Calculated properties

bare GaN(10-10), Si atom (bonded to 3 C and Cl) of intact adsorbed SiMe3Cl, coverage 1.01 per nm² / r²SCAN ΔSCF on r²SCAN+rVV10 geometries (remark: its lab check passed, but had no case like this; at best metastable, as a reacted form is lower) / binding energy Eb of the silicon 2p3/2 level with respect to the vacuum level of the surface without adsorbates (calibrated to one measured line): 106.79 eV
CoSi₂(111) (bare, Si-Co-Si termination), surface Si atom (bonded to 3 Co and 2 Si, and to N of the adsorbate; 0.1 Å above the adsorbate-free surface's top heavy atom; one of 3 alike) beside intact adsorbed HfCp(NMe2)3, θ = 0.91 nm⁻² / RPBE ΔSCF on r²SCAN+rVV10 geometries (remark: its lab check passed, but had no case like this; partly dissociated, with a bond stretched by over 18%) / Si 2p3/2 binding energy (referenced to the Fermi level, calibrated to one measured line): 99.47 eV / ΔBE(Si 2p3/2) vs. the substrate peak: -0.02 eV
fully H-covered Si(110) (one terminal H per top Si), surface Si atom (bonded to 3 Si, and to Si of the adsorbate; level with the adsorbate-free surface's top heavy atom) beside the adsorbed product of the step Si-H* + SiH3(NiPr2) → Si-SiH3* + HNiPr2, θ = 0.80 nm⁻² / HSE06 ΔSCF on r²SCAN+rVV10 geometries (remark: its lab check passed, but had no case like this; the product may have lower forms) / binding energy Eb of the silicon 2p3/2 level with respect to the vacuum level of the surface without adsorbates (calibrated to one measured line): 104.03 eV / ΔBE(Si 2p3/2) vs. the substrate peak: 0.07 eV
monoclinic HfO₂(1̄11) hydroxylated to 2.3 bridged and 2.3 terminal OH groups/nm², Si atom (in C4H11O3Si; bonded to 3 O, and to 2 O of the surface) of the adsorbed product of the step O-Si(OEt)3* + H2O → O-Si(OH)(OEt)2* + EtOH (earlier: Si(OEt)4 binds at O-H and loses OEt as EtOH), θ = 0.76 nm⁻² / PBEsol ΔSCF on r²SCAN+rVV10 geometries (remark: its lab check passed, but had no case like this; the product may have lower forms) / binding energy Eb of the silicon 2p3/2 level with respect to the vacuum level of the surface without adsorbates (calibrated to one measured line): 107.04 eV